Calculated properties

r²SCAN run on ordered Mg₀.₂Cd₀.₈S (R3m), biaxially strained by -3.6% in the (11-20) plane finished: E_strain = 17.29 meV per atom, average in-plane normal stress (+ tensile, − compressive) = -3.017 GPa
r²SCAN run on In₂RhLa (Cmcm) finished: formation energy from the elements = -0.77 eV/atom
r²SCAN run on Mg2Hg2Se3Te (R3m), on the lattice of Cd2Hg2Se3Te (remark: without LO-TO splitting) finished: highest phonon wavenumber at q = 0 (without LO–TO splitting) = 297 cm^-1
PET-MAD-S 1.6 (machine-learned potential) run on AuRuHfMg (F-43m) finished: formation energy from the elements = -0.48 eV/atom
MACE-MPA-0 (machine-learned potential) run on GaCdZr₄ (I422) finished: lowest zone-center optical phonon frequency (negative if imaginary) = 50.88 cm^-1
HSE06 run on Mo2O3 (R-3c), +1.5% uniaxial strain along [11-20] finished: D(E) averaged from about 0.2 eV below to about 0.2 eV above E_F = 0.106 states/eV per atom
PBEsol run on YIrAl (P-62m) (remark: doubtful) finished: unit-cell parameter c = 4.035 Å
rVV10 run on MoN₂F₄ (P-1) finished: V/N = 16.1 A^3/atom
PET-OMat-S (machine-learned potential) run on GaHf₄GeC₂ (P-6m2) finished: formation energy from the elements = -0.82 eV/atom
MACE-MPA-0 (machine-learned potential) run on AgHf₄C₂S (P-6m2) finished: bulk modulus = 145 GPa
DD-r²SCANH run on I₈BrCl₃ (P1) finished: theoretical band gap E_g = 2.64 eV
r²SCAN run on GaMo₆Si (Pm-3) finished: density ρ = 9.440 g/cm³, nearest-neighbor distance averaged over all atoms = 2.511 Å, unit cell dimension a = 4.911 Å, average Ga-site bond length (12 nearest neighbors) = 2.751 Å
r²SCAN+SOC run on Zn2PbSeS3 (Cm) finished: electron effective mass m* = 0.18 m_0
PET-OMAD-S (machine-learned potential) run on Pd₂ScMg₂ (C2/m), +1.6% uniaxial strain parallel to [001] finished: E_strain = 0.186 meV per atom, tension-positive uniaxial stress = 0.122 GPa
MVS run on CrB₄ (Immm), +0.8% uniaxial strain parallel to [100] finished: theoretical band gap E_g = 0.00 eV
optB88-vdW run on Hf2NbTiN4 (Pmm2) (remark: doubtful: it includes the strain energy of another functional's geometry) finished: formation energy from the elements = -1.86 eV/atom
r²SCAN run on TiZrMoIr (F-43m), on the lattice of TiTaMoIr finished: D(E) averaged from about 0.2 eV below to about 0.2 eV above E_F = 0.760 states/eV per atom, average Fermi velocity = 3.916 10⁵ m/s, orientationally averaged unscreened plasma frequency = 5.313 eV, (ρλ)_avg over directions = 8.609 10⁻¹⁶ Ω m²
HSE06+BSE run on MgY2O4 (Cmcm) finished: lowest direct exciton binding energy = 0.543 eV, refractive index at λ = 589 nm from the Bethe–Salpeter equation = 2.074
PBEsol run on InPt₂Mg (Pmm2) finished: V/N = 16.5 A^3/atom
r²SCAN run on NaLiAg2HfS4 (P-42m), +1% biaxial strain in the (001) plane finished: lowest zone-center optical phonon frequency (negative if imaginary) = 38.71 cm^-1, ⟨ε_∞⟩ = 4.058, n_avg (long-wavelength limit, mean over directions) = 2.014, n_e − n_o = -0.180
r²SCAN run on NiIrGeSi (Pmn2₁) finished: electron-phonon coupling strength λ = 0.402, electron mean free path (EMFP) at room temperature = 5.922 nm
PET-OMat-S+D3(BJ) (machine-learned potential) run on ordered Ga₀.₇₅Al₀.₂₅As₀.₇₅Sb₀.₂₅ (R3m), sheared by +2.4% between the [0001] and [1-100] axes finished: lowest zone-center optical phonon frequency (negative if imaginary) = 39.46 cm^-1
LDA run on SiP (R3m) (remark: doubtful: it includes the strain energy of another functional's geometry) finished: formation energy from the elements = -0.13 eV/atom; vs lab value: SiP (Cmc21): formation enthalpy -61.9 kJ/mol (298 K)
HSE06 run on Nb2MoCo (P4/mmm) finished: magnetic moment = 0.35 μB/atom
PBEsol run on Ti6TaSiC4 (P-6m2) finished: lowest zone-center optical phonon frequency (negative if imaginary) = 29.47 cm^-1
PET-OMAD-S (machine-learned potential) run on TiHf₃CN₃ (Pm-3m) finished: Hill-averaged shear modulus G_H = 164.9 GPa, Young's modulus (Voigt–Reuss–Hill average) = 404.6 GPa, C11 = 553.3 GPa, C12 = 93.66 GPa, C44 = 131.7 GPa, Poisson's ratio (Voigt–Reuss–Hill average) = 0.227
PBEsol run on Ag₂MgBaTe₂F₂ (P4mm) finished: lowest zone-center optical phonon frequency (negative if imaginary) = -157.5 cm^-1
PET-OMat-S (machine-learned potential) run on Al5As4Sb (I-4m2) finished: C44 = 46.50 GPa, Poisson's ratio (Voigt–Reuss–Hill average) = 0.257, empirical Vickers hardness estimate = 5.526 GPa, isotropic aggregate V_P = 5.483 km s⁻¹, transverse elastic wave velocity in the polycrystal = 3.135 km s⁻¹, Θ_D (elastic) = 355.6 K
LDA run on CuAgF₆ (P312) finished: magnetic moment = 0.00 μB/atom
r²SCAN run on BSiPN₄ (R3), biaxially strained by +3% in the (10-10) plane finished: lowest zone-center optical phonon frequency (negative if imaginary) = 238.3 cm^-1, ⟨ε_∞⟩ = 3.608, n_avg (long-wavelength limit, mean over directions) = 1.899
PET-OMat-S (machine-learned potential) run on W2AlGaS8 (Cm) (remark: without LO-TO splitting) finished: highest phonon wavenumber at q = 0 (without LO–TO splitting) = 435 cm^-1
PET-OMat-S+D3(BJ) (machine-learned potential) run on MgCd2Hg2Te5 (R3m), +2% biaxial strain in the (0001) plane (remark: without LO-TO splitting) finished: highest phonon wavenumber at q = 0 (without LO–TO splitting) = 254 cm^-1